DFT results

According to r2SCAN meta-GGA, Cd3RhCrO6 [R-3c] has a magnetic moment of 0.0 Bohr magnetons per atom. At the revPBE level, Fe4RhCo3 [P4/mmm] shows a magnetic moment of 2.2 Bohr magnetons per atom. According to MS2, iron monoboride [Pnma] (-4.5% strain applied along the [100] axis) has a magnetic moment of 0.5 Bohr magnetons per atom. In experiments on unstrained FeB (Pnma), the saturation moment per atom is 0.56 μB (extrapolated to 0 K). According to PBE+D3(BJ), Pt2V2S7Te [P3m1] has a magnetic moment of 0.1 Bohr magnetons per atom. At the revPBE level, MnCoPd2 [Pmmm] (biaxially strained by +2.4% in the (100) plane) shows a magnetic moment of 1.6 Bohr magnetons per atom. According to DFT (PBEsol), FeNiB2 [Imma] has a magnetic moment of 0.2 Bohr magnetons per atom. At the DFT (PBE) level, A15 V3Ga [Pm-3n] (-1% biaxial strain in the (001) plane) (remark: doubtful) shows a magnetic moment of 0.0 Bohr magnetons per atom. At the PW91 level, a two-dimensional (2D) nanosheet of iron(II) iodide shows a magnetic moment of 1.3 Bohr magnetons per atom. At the AM05 level, FeScO3 [R32] shows a magnetic moment of 0.0 Bohr magnetons per atom. At the DFT (PBE) level, fcc cobalt shows a magnetic moment of 1.6 Bohr magnetons per atom. In experiments on it, the saturation moment per atom is 1.7 μB (fcc, bulk phase value). According to rSCAN, a sheet of CoC2N2S2 (+1% biaxial strain in its plane) has a magnetic moment of 0.1 Bohr magnetons per atom. According to r2SCAN meta-GGA, MgMn3F8 [Immm] has a magnetic moment of 0.4 Bohr magnetons per atom. According to DFT (PBE), CeTe [Fm-3m] (-0.75% biaxial strain in the (001) plane) has a magnetic moment of 0.5 Bohr magnetons per atom. According to DFT (PBE), VCu2Sn [Ama2] has a magnetic moment of 0.2 Bohr magnetons per atom. According to rVV10, cobalt chloride [P-3m1] has a magnetic moment of 1.0 Bohr magnetons per atom. At the optB86b-vdW level, Sr2RuSnO6 [I4/m] (+1% uniaxial strain along [001]) shows a magnetic moment of 0.2 Bohr magnetons per atom. According to r2SCAN meta-GGA, V2CrO3F6 [Cc] has a magnetic moment of 0.3 Bohr magnetons per atom. According to DFT-LDA, AsVSe4 [P-6m2] has a magnetic moment of 0.1 Bohr magnetons per atom. At the DFT (PBE) level, CoZnO2 [P3m1] (biaxially strained by -0.75% in the (0001) plane) (remark: not the ground state) shows a magnetic moment of 0.8 Bohr magnetons per atom. At the DFT (PBE) level, lithium nickel vanadate [Cmcm] shows a magnetic moment of 0.3 Bohr magnetons per atom. At the DFT (PBEsol) level, RuCoSi2 [P21] shows a magnetic moment of 0.2 Bohr magnetons per atom. At the WC level, NiFe7 [Cmmm] (on the lattice of NiCu7) shows a magnetic moment of 2.3 Bohr magnetons per atom. At the DFT (PBE) level, Nb2TiVO8 [Pmmm] shows a magnetic moment of 0.2 Bohr magnetons per atom. According to DFT (PBE), IrCo5 [Amm2] (biaxially strained by -2% in the (100) plane) has a magnetic moment of 1.4 Bohr magnetons per atom. According to r2SCAN meta-GGA, CoNiO3 [R-3] has a magnetic moment of 0.6 Bohr magnetons per atom. According to DFT (PBEsol), MnFeNi6 [Fm-3m] (biaxially strained by -2.25% in the (001) plane) has a magnetic moment of 1.2 Bohr magnetons per atom. At the DFT (PBE) level, LaMnZn2 [P4/mmm] (-3% uniaxial strain along [100]) shows a magnetic moment of 0.8 Bohr magnetons per atom. According to r2SCAN meta-GGA, YMn2GeC [Cmcm] (ferromagnetic) has a magnetic moment of 0.7 Bohr magnetons per atom. At the DFT-LDA level, RbMnTe2 [I-4m2] (biaxially strained by +3% in the (100) plane) shows a magnetic moment of 1.0 Bohr magnetons per atom. According to rev-vdW-DF2, Co4Al3Fe [P4/mmm] (+1% biaxial strain in the (100) plane) has a magnetic moment of 0.7 Bohr magnetons per atom. At the DFT (PBEsol) level, Co7Cu3 [Amm2] (-2% uniaxial strain along [010]) shows a magnetic moment of 1.1 Bohr magnetons per atom. According to TPSS, CrTiNbN3 [P-3m1] (P-3m1 chemical order, 33% hetero-pairs) has a magnetic moment of 0.4 Bohr magnetons per atom.